r2SCAN run on 4H-SiC (space group P63mc), Si on C's site next to interstitial F, 4H polytype, charge +3, on the C site with 4 Si at 1.89 Å, atom: C with 5 Si at 1.89 to 2.06 Å, 4.4 Å from the defect finished: ground-state partial charge on carbon from Bader analysis = -2.80 e, C Bader charge variation ΔQ with respect to the perfect lattice = -0.07 e